amorphous Fe56B16Si16P12 was studied in r²SCAN (remark: a learned potential made the glass), where its ρ equals 6.340 g cm⁻³, its average coordination number equals 10.8, its average bond length d_avg equals 2.432 Å and its ΔEf equals -0.0593 eV per atom.
Within r²SCAN+rVV10, amorphous 75.4Al2O3–24.6MgO (mol%) (remark: a learned potential made the glass) is found to have a ρ of 3.137 g cm⁻³, a Young's modulus of elasticity of 151 GPa, a cation coordination number (mean) of 4.55, an average bond length d_avg of 1.835 Å and a ΔEf of -3.19 eV per atom.
a-Ge15Te72Se13 was studied in r²SCAN+rVV10 (remark: a learned potential made the glass), where its ρ equals 5.364 g cm⁻³, its Young's modulus of elasticity equals 19.0 GPa, its average coordination number equals 2.41, its average bond length d_avg equals 2.673 Å and its ΔEf equals 0.0408 eV per atom.
Within r²SCAN+rVV10, amorphous 46B2O3–54CaO (mol%) (remark: a learned potential made the glass) is found to have a ρ of 2.600 g cm⁻³, a Young's modulus of elasticity of 57.8 GPa, a cation coordination number (mean) of 4.43, an average bond length d_avg of 1.945 Å and a ΔEf of -2.89 eV per atom.
Within r²SCAN+rVV10, amorphous 63.9Ta2O5–36.1SiO2 (mol%) (remark: a learned potential made the glass) is found to have a ρ of 6.436 g cm⁻³, a Young's modulus of elasticity of 86.2 GPa, a cation coordination number (mean) of 5.21, an average bond length d_avg of 1.890 Å and a ΔEf of -3.00 eV per atom.
amorphous 64.9TiO2–26.4Ta2O5–8.8Nb2O5 (mol%) was studied in r²SCAN+rVV10 (remark: a learned potential made the glass), where its ρ equals 5.741 g cm⁻³, its Young's modulus of elasticity equals 106 GPa, its cation coordination number (mean) equals 5.70, its average bond length d_avg equals 1.958 Å and its ΔEf equals -3.11 eV per atom.
Within r²SCAN+rVV10, a-Si0.72Y0.28O0.709N0.768 (remark: a learned potential made the glass) is found to have a ρ of 3.636 g cm⁻³, a Young's modulus of elasticity of 142 GPa, a cation coordination number (mean) of 4.71, an average bond length d_avg of 1.967 Å and a ΔEf of -2.18 eV per atom.
Within r²SCAN+rVV10, amorphous 47La2O3–28.8HfO2–19.7MgO–4.5Al2O3 (mol%) (remark: a learned potential made the glass) is found to have a ρ of 6.439 g cm⁻³, a Young's modulus of elasticity of 89.4 GPa, a cation coordination number (mean) of 6.11, an average bond length d_avg of 2.329 Å and a ΔEf of -3.60 eV per atom.